Simulation summary

compound & case & theory & remark & change in ideal tensile strength relative to the clean grain boundary [%] \\
\hline
S solute occupying a host-atom site in the Σ5 (210)/[001] symmetric tilt GB of fcc Cu & GB area per S atom 0.14 nm², pulled perpendicular to the GB at 0 K with Poisson contraction suppressed, GBs spaced 12 Å apart in a 30-site bicrystal of minimum transverse size 3.6 Å & DFT (PBEsol) & not checked against measurements; less sure, as a step didn't converge; the boundary with S gave way in part first, so it may depend much on the loading steps & -41.9 \\
interstitial B at the Σ9 (221)[1-10] symmetric tilt grain boundary in CsCl-type NiAl & GB area per B atom 0.25 nm², pulled perpendicular to the GB at 0 K with Poisson contraction suppressed, GBs spaced 14 Å apart in a 56-site bicrystal of minimum transverse size 4.0 Å & DFT (PBEsol) & not checked against measurements; a lower structure of the boundary may exist; the boundary with B gave way in part first, so it may depend much on the loading steps & -12.9 \\